Formula	Space group	Case	Theory	Remark	Result
amorphous Ga-Zn oxide (Ga:Zn = 5:1)	-	O atom (neighbours Ga at 1.85 Å (which has 4 O), Ga at 1.87 Å (4 O), Ga at 2.03 Å (4 O); 2.97 Å from the defect) at an O vacancy (charge +2; the missing O was bonded to 3 Ga and 1 Zn; nearest metals Ga at 1.9 Å, Zn at 2.4 Å, Ga at 2.4 Å, Ga at 2.5 Å and Ga at 3.2 Å), 1 eV broadening, energy scale calibrated to ZnO's measured peak	r²SCAN with half a core hole	such values missed their lab check; a learned potential made the glass	E<sub>onset</sub> (O K-edge, σ = 0.25 Mb) 532.13 eV; centre of gravity of the oxygen K-edge X-ray absorption spectrum over 528–548 eV 539.40 eV; 1st peak energy in O K-XANES (of 5 peaks) 533.5 eV; O K-edge absorption peak energy (2nd of 5 peaks) 535.2 eV; O K-edge photoabsorption peak location (no. 3 of 5) 537.3 eV; position of the 4th of 5 absorption peaks at the O K edge 542.9 eV
monoclinic hafnium oxide	P2<sub>1</sub>/c, monoclinic	Nb<sub>Hf</sub>–Si<sub>Hf</sub> center, charge 0, spin 1/2, about C1 symmetry, nucleus: Hf with 7 O at 2.09 to 2.25 Å, 3.44 Å from the atom with the most spin	HSE06	hardly checked against measurements for such a metal; the isotropic part lacks core polarization	¹⁷⁷Hf principal hyperfine coupling constant (smallest in magnitude) 5.58 MHz; intermediate-magnitude principal value of the ¹⁷⁷Hf hyperfine tensor 6.24 MHz; largest-magnitude principal value of the ¹⁷⁷Hf hyperfine tensor 6.76 MHz
NiF<sub>2</sub>(110) facet	-	reaction Ni* + 2 F* + HNMe2(g) → Ni vacancy + NiF(NMe2)(g) + HF(g) at a top Ni atom (originally bonded to 5 F), cell area 1.20 nm²	ωB97M-V//r²SCAN+rVV10	r2SCAN+rVV10 missed its lab check on which materials etch	overall reaction energy, normalized per atom removed 5.98 eV
amorphous In-Ga-O with In:Ga = 1:5	-	Ga atom (neighbours O at 1.82, 1.86, 1.87 and 1.93 Å; nearest metal Ga at 2.88 Å; 2.46 Å from the defect) at interstitial H (charge +1; as a hydroxyl; nearest metals Ga at 2.5 Å, In at 2.6 Å, Ga at 2.6 Å, Ga at 2.7 Å and In at 2.8 Å)	r2SCAN	such values missed their lab check; a learned potential made the glass	⁷¹Ga quadrupole coupling C_Q (eQV_zz/h) 22.2 MHz; η<sub>Q</sub> 0.11
AlCl3* on Al/Rh-terminated RhAl(110) precovered with 11.9 F*/nm²	-	1.01 nm² cell	r²SCAN+rVV10//rev-vdW-DF2	the same calculation in rev-vdW-DF2 missed its lab check on clean surfaces; the surface itself rearranges; the layer rearranges into a lower form than its reference; an adsorbed state may be short-lived; it may split as it lands; may include a further rebuilding of the surface; it binds differently on the clean surface	change in adsorbate binding energy from the clean surface (positive = weakened, negative = strengthened) 0.13 eV
anatase TiO<sub>2</sub>/GeO<sub>2</sub> (001) superlattice	-	alternating layers 5 and 1 cation planes thick, no external stress, I-4m2 structure, ideal anatase setting with a ≤ b	r²SCAN+rVV10	not checked against measurements	lattice parameter a 3.748 Å; lattice parameter b 3.748 Å; lattice constant c 9.574 Å; V per formula unit 33.62 Å3
a 3-atom Fe cluster on Mo(110), with half a layer of O in threefold hollows (2×1)	-	lowest form found, including any reaction with the surface	r²SCAN+rVV10	it reacts with the surface, and a lower structure may well be missing; its magnetic state differs between methods	closest Fe···Fe contact within the cluster 2.40 Å; shortest bond length to surface O 1.82 Å; Σq_Bader over the cluster atoms 2.06 e; cluster net spin magnetic moment from Hirshfeld analysis 8.8 Bohr magnetons; adhesion energy from a single-point free-cluster reference at the supported geometry (positive if bound) 8.16 eV
amorphous In-Ga-Zn oxide (In:Ga:Zn = 2:3:1)	-	Zn atom (bonded to 4 O; 4.00 Å from the defect) at interstitial H (charge +1; as a hydroxyl; nearest metals Zn at 2.5 Å, In at 2.7 Å, Zn at 2.7 Å, In at 2.8 Å and Ga at 3.1 Å)	HSE06 on r²SCAN geometries	such values missed their lab check; a learned potential made the glass; includes a lasting rearrangement of the glass	electric quadrupole interaction constant C_Q(⁶⁷Zn) 21.1 MHz
NH<sub>3</sub> on Al-terminated NiAl(100)	-	-	rev-vdW-DF2	-	nearest-neighbour N_ads–Al_surf distance 2.04 Å; r(N–H) within the adsorbate 1.03 Å
reaction Rh(cod)(Cp)* + H* → Rh(cod)* + CpH* on Rh(100)	-	cod: 1,5-cyclooctadiene	harmonic transition-state theory on r²SCAN+rVV10//rev-vdW-DF2	the same calculation in rev-vdW-DF2 missed its lab check on barriers; the path may rise further; only an estimate, as no saddle converged	log10(k<sub>f</sub>/s⁻¹) at 200 °C, per site at unit coverages 10.0; log10(k<sub>f</sub>/s⁻¹) at 300 °C, per site at unit coverages 10.4; log10(k<sub>f</sub>/s⁻¹) at 400 °C, per site at unit coverages 10.6; log10 of the reverse rate constant in s⁻¹ at 300 °C, per site at unit coverages -4.8
amorphous In-Zn-O with In:Zn = 2:1	-	Zn atom (bonded to 4 O; 2.91 Å from the defect) at interstitial H (charge -1; as H on metal; nearest metals In at 1.9 Å, In at 2.0 Å, Zn at 2.9 Å, In at 3.1 Å and In at 3.1 Å)	r2SCAN	such values missed their lab check; a learned potential made the glass; usually not the lowest form at this charge; the sign means little, as η is near 1	electric quadrupole interaction constant C_Q(⁶⁷Zn) 20.5 MHz; η<sub>Q</sub> 0.96
MoN (molybdenum mononitride)	Pnma, orthorhombic	one added atom of germanium, N-site kick-out, with the displaced N kept in the cell	r2SCAN	-	Ge Bader charge -0.55 e; μ(Ge) 0 Bohr magnetons; relaxation volume ΔV<sub>rel</sub> 22.0 Å3; minimum Ge-Mo distance 2.37 Å; minimum Ge-N distance 2.68 Å